When 6H-ZnS (starting from P63mc structure 1) is calculated with LDA, the formation energy is -0.88 eV per atom. In experiments on ZnS (phase not stated), the formation enthalpy is -48.5 kcal/mol (298 K).
When HfTaNb₂N₄ (space group P4/mmm) is calculated with WC (remark: doubtful: it includes the strain energy of another functional's geometry), the formation energy is -1.34 eV per atom.
When AgCuPdBi (space group F4̄3m) is calculated with PET-MAD-S 1.6 (machine-learned potential), the formation energy is 0.12 eV per atom.
We ran PBE on GaAlO₃ (space group R3c) and found that its formation energy is -2.41 eV per atom.
When Pb₃HfSn₂O₉ (space group Cmmm) is calculated with PBE, the formation energy is -1.76 eV per atom.
When Ti₄Ga₂CN (space group P3̄m1) is calculated with SevenNet-0 (machine-learned potential), the formation energy is -1.05 eV per atom.
We ran PBE on NbCl₅ (space group P2₁/c) (remark: doubtful: it includes the strain energy of another functional's geometry) and found that its formation energy is -1.31 eV per atom. Experiment gives NbCl5 (C2/m) a formation enthalpy of -797.1 kJ/mol (298 K).
We ran PBE on Zn₄InAlO₇ (space group P6₃/mmc) and found that its formation energy is -1.74 eV per atom.
We ran SevenNet-0 (machine-learned potential) on LiBiTi₂O₆ (space group Pmm2) and found that its formation energy is -2.50 eV per atom.
When Pb₃Si (space group P6₃mc) is calculated with PBE, the formation energy is 0.40 eV per atom.
When RuS₂ (space group P3̄m1) is calculated with PBE (remark: doubtful: it includes the strain energy of another functional's geometry), the formation energy is -0.18 eV per atom. Experiment gives RuS2 (Pa-3) a formation enthalpy of -47 kcal/mol (298 K).
We ran PBEsol on ordered Hf₀.₂₅Ti₀.₇₅O₂ (space group Cm) and found that its formation energy is -3.25 eV per atom.
We ran PBE on LiReSbBi (space group I4/mmm) (remark: doubtful: it includes the strain energy of another functional's geometry) and found that its formation energy is 0.32 eV per atom.
We ran r2SCAN on Ba2BiTaO6 (space group P4/mmm) and found that its formation energy is -2.60 eV per atom.
We ran SevenNet-0 (machine-learned potential) on Gd₂TiN₃ (space group Immm) and found that its formation energy is -1.51 eV per atom.
When HgMgSeTe (space group R3m) is calculated with r2SCAN (remark: doubtful: it includes the strain energy of another functional's geometry), the formation energy is -0.69 eV per atom.
We ran LDA on Sr₂BiNbO₆ (space group Pmm2) (remark: doubtful: it includes the strain energy of another functional's geometry) and found that its formation energy is -2.73 eV per atom.
We ran PBE on Sn3Sb4 (space group P63/m) and found that its formation energy is 0.18 eV per atom.
We ran MACE-MPA-0 (machine-learned potential) on VSnSe₄ (space group P3̄m1) (remark: doubtful: it includes the strain energy of another functional's geometry) and found that its formation energy is -0.42 eV per atom.
We ran PBEsol on GaVC₂ (space group P6₃mc) and found that its formation energy is 0.44 eV per atom.
We ran r2SCAN on Ti2TaMoSi4 (space group Pmm2) and found that its formation energy is -0.35 eV per atom.
When Sc₂In₃AlN₆ (space group Amm2) is calculated with PET-MAD-S 1.6 (machine-learned potential), the formation energy is -0.85 eV per atom.
We ran LDA on MoCrSi2S2 (space group P2/m) (remark: not the ground state; doubtful: it includes the strain energy of another functional's geometry) and found that its formation energy is -0.19 eV per atom.
When Ga₂AlAs₂Sb (space group P3m1) is calculated with PBE, the formation energy is -0.29 eV per atom.
When Cu₆AlGe (space group Pmm2) is calculated with PBEsol, the formation energy is -0.12 eV per atom.
We ran PET-OMAD-S (machine-learned potential) on KNaPdH₄ (space group I4̄m2) and found that its formation energy is -0.27 eV per atom.
We ran PBEsol on IrCoNi₆Si₈ (space group Pm) and found that its formation energy is -0.62 eV per atom.
When CoCu2Al2 (space group Imm2) is calculated with PBE, the formation energy is -0.13 eV per atom.
We ran PBEsol on HfZr7N8 (space group C2/m) and found that its formation energy is -1.97 eV per atom.
We ran LDA on Sn₂Ga₂Te₅ (space group P3̄m1) (remark: doubtful: it includes the strain energy of another functional's geometry) and found that its formation energy is -0.14 eV per atom.
We ran PBEsol+D3 on KLaTe₂ (space group R3̄m) (remark: doubtful: it includes the strain energy of another functional's geometry) and found that its formation energy is -1.43 eV per atom.
When Ta3VW2N6 (space group Pmm2) is calculated with r2SCAN, the formation energy is -0.99 eV per atom.